DFT results

RPBE on r2SCAN geometries predicts that yttrium diffusion by exchange with a vacancy in W in Pm-3n, cubic (on W's site, paired with a vacancy of W) (remark: the same calculation in r2SCAN missed its lab check on differences between solutes) has an Ea for diffusion, equilibrium cv of 5.57 eV and an extrinsic diffusion activation energy (fixed vacancy concentration) of 2.10 eV.